crystal, symmetry, theory, bulk modulus [GPa], lab value
beryllium telluride (BeTe), #216, r²SCAN+D4, 61, bulk modulus 66.8 GPa